| Formula | Space group | Functional | Remark | Result |
|---|---|---|---|---|
| In2ZrBr6 | P-3m1 | rVV10 | - | single-crystal elastic constant C11 35.19 GPa; single-crystal elastic constant C12 13.55 GPa; single-crystal elastic constant C13 6.26 GPa; single-crystal elastic constant C33 27.71 GPa; single-crystal elastic constant C44 -0.51 GPa |
| Ag2BiGaSe4 | I-4 | PBEsol | doubtful: the cell is unstable against strain in DFT | single-crystal elastic constant C11 60.48 GPa; single-crystal elastic constant C12 47.87 GPa; single-crystal elastic constant C13 48.55 GPa; single-crystal elastic constant C33 64.68 GPa; single-crystal elastic constant C44 -8.05 GPa |
| CsCaIrH6 | F-43m | PBEsol | doubtful: the cell is unstable against strain in DFT | single-crystal elastic constant C11 55.64 GPa; single-crystal elastic constant C12 23.50 GPa |
| Ba2Rh2Al | R-3m | SevenNet-0 (machine-learned potential) | - | single-crystal elastic constant C11 57.10 GPa; single-crystal elastic constant C12 22.05 GPa; single-crystal elastic constant C13 -0.02 GPa; single-crystal elastic constant C33 1.01 GPa; single-crystal elastic constant C44 0.01 GPa |
| KNaRbIrH6 | F-43m | PET-OMat-S+D3(BJ) (machine-learned potential) | doubtful: the cell is unstable against strain in DFT | single-crystal elastic constant C11 91.51 GPa; single-crystal elastic constant C12 1.61 GPa; single-crystal elastic constant C44 -16.14 GPa |
| KAlTe2 | I-42d | PET-OMAD-S+D3(BJ) (machine-learned potential) | doubtful: it relaxed to a cell whose proportions differ from the given one's by over 8% | single-crystal elastic constant C11 56.67 GPa; single-crystal elastic constant C12 22.78 GPa; single-crystal elastic constant C13 15.23 GPa; single-crystal elastic constant C33 20.49 GPa; single-crystal elastic constant C44 7.41 GPa |
| Ge6MoWCo4 | I4/mmm | PET-OMat-S (machine-learned potential) | - | single-crystal elastic constant C11 195.1 GPa; single-crystal elastic constant C12 146.7 GPa; single-crystal elastic constant C13 123.0 GPa; single-crystal elastic constant C33 239.9 GPa; single-crystal elastic constant C44 25.01 GPa |
| YNbS4 | I4_1/a | PBEsol | doubtful: the cell is unstable against strain in DFT | single-crystal elastic constant C11 103.0 GPa; single-crystal elastic constant C12 71.79 GPa; single-crystal elastic constant C13 47.30 GPa; single-crystal elastic constant C33 90.03 GPa; single-crystal elastic constant C44 2.24 GPa |
| KNaBaSn | F-43m | PET-MAD-S 1.6 (machine-learned potential) | - | single-crystal elastic constant C11 12.23 GPa; single-crystal elastic constant C12 12.78 GPa; single-crystal elastic constant C44 2.55 GPa |
| Pb7S5Se2 | R3m | PET-OMAD-S (machine-learned potential) | - | single-crystal elastic constant C11 54.83 GPa; single-crystal elastic constant C12 47.06 GPa; single-crystal elastic constant C13 4.78 GPa; single-crystal elastic constant C33 19.30 GPa; single-crystal elastic constant C44 13.94 GPa |
| CuY3N2S2 | P-4m2 | MACE-MPA-0 (machine-learned potential) | - | single-crystal elastic constant C11 118.8 GPa; single-crystal elastic constant C12 57.92 GPa; single-crystal elastic constant C13 74.45 GPa; single-crystal elastic constant C33 89.67 GPa; single-crystal elastic constant C44 -2.56 GPa |
| PbSiAs2 | I-42d | PET-OMAD-S (machine-learned potential) | doubtful: the cell is unstable against strain in DFT | single-crystal elastic constant C11 94.57 GPa; single-crystal elastic constant C12 59.16 GPa; single-crystal elastic constant C13 37.57 GPa; single-crystal elastic constant C33 33.93 GPa; single-crystal elastic constant C44 9.60 GPa |
| Ti2RuAl3 | P3m1 | PBEsol | doubtful: the cell is unstable against strain in DFT | single-crystal elastic constant C11 102.2 GPa; single-crystal elastic constant C12 174.9 GPa; single-crystal elastic constant C13 70.30 GPa; single-crystal elastic constant C33 247.4 GPa; single-crystal elastic constant C44 25.86 GPa |
| Zr2AuAg | I4/mmm | PET-OMat-S (machine-learned potential) | - | single-crystal elastic constant C11 128.6 GPa; single-crystal elastic constant C12 85.78 GPa; single-crystal elastic constant C13 100.8 GPa; single-crystal elastic constant C33 160.8 GPa; single-crystal elastic constant C44 65.39 GPa |
| KScSSe | P3m1 | PBEsol | doubtful: the cell is unstable against strain in DFT | single-crystal elastic constant C11 74.25 GPa; single-crystal elastic constant C12 26.63 GPa; single-crystal elastic constant C13 23.40 GPa; single-crystal elastic constant C33 99.81 GPa; single-crystal elastic constant C44 -23.95 GPa |
| CoGa2Al6 | P-62m | SevenNet-0 (machine-learned potential) | doubtful: it relaxed to a cell whose proportions differ from the given one's by over 8% | single-crystal elastic constant C11 98.39 GPa; single-crystal elastic constant C12 84.53 GPa; single-crystal elastic constant C13 50.76 GPa; single-crystal elastic constant C33 74.64 GPa; single-crystal elastic constant C44 -6.70 GPa |
| Zr2AuAl2 | P4/mbm | EAM (force field) | - | single-crystal elastic constant C11 53.61 GPa; single-crystal elastic constant C12 146.0 GPa; single-crystal elastic constant C13 97.54 GPa; single-crystal elastic constant C33 107.5 GPa; single-crystal elastic constant C44 28.40 GPa |
| AgReO4 | I-4 | r2SCAN | - | single-crystal elastic constant C11 2.29 GPa; single-crystal elastic constant C12 0.17 GPa; single-crystal elastic constant C13 1.41 GPa; single-crystal elastic constant C33 1.28 GPa; single-crystal elastic constant C44 0.07 GPa |
| Sb3GaS3Se3 | R3 | LDA | doubtful: the cell is unstable against strain in DFT | single-crystal elastic constant C11 61.11 GPa; single-crystal elastic constant C12 53.08 GPa; single-crystal elastic constant C13 31.03 GPa; single-crystal elastic constant C33 43.87 GPa; single-crystal elastic constant C44 4.21 GPa |
| RbAgBr2 | P4/nmm | PBEsol | doubtful: the cell is unstable against strain in DFT | single-crystal elastic constant C11 15.84 GPa; single-crystal elastic constant C12 28.53 GPa; single-crystal elastic constant C13 10.00 GPa; single-crystal elastic constant C33 32.91 GPa; single-crystal elastic constant C44 3.16 GPa |
| V4NiZn | P4/mmm | PET-OMat-S (machine-learned potential) | doubtful: the cell is unstable against strain in DFT | single-crystal elastic constant C11 264.2 GPa; single-crystal elastic constant C12 108.3 GPa; single-crystal elastic constant C13 125.3 GPa; single-crystal elastic constant C33 240.4 GPa; single-crystal elastic constant C44 63.92 GPa |
| Rb2CsNbSe4 | I-42m | SG4 | - | single-crystal elastic constant C11 20.00 GPa; single-crystal elastic constant C12 9.72 GPa; single-crystal elastic constant C13 11.12 GPa; single-crystal elastic constant C33 9.80 GPa; single-crystal elastic constant C44 2.25 GPa |
| CsHF2 | R-3m | vdW-DF | - | single-crystal elastic constant C11 26.43 GPa; single-crystal elastic constant C12 15.90 GPa; single-crystal elastic constant C13 16.82 GPa; single-crystal elastic constant C33 26.39 GPa; single-crystal elastic constant C44 -1.56 GPa |
| Ti6WO12 | R-3 | PET-OMat-S (machine-learned potential) | - | single-crystal elastic constant C11 237.0 GPa; single-crystal elastic constant C12 173.8 GPa; single-crystal elastic constant C13 125.1 GPa; single-crystal elastic constant C33 246.8 GPa; single-crystal elastic constant C44 52.16 GPa |